Computed values

According to WC, MgHg$_{2}$S$_{3}$ in Cm, no. 8 (Cm order) (remark: doubtful: it includes the strain energy of another functional's geometry) has an energy relative to the Cc ordering of 1.273 meV atom⁻¹. At the GGA-PBEsol level, CuInSeS in P1, no. 1 (P1 order with 58% unlike pairs) shows an energy relative to the Cc ordering of 29.38 meV atom⁻¹.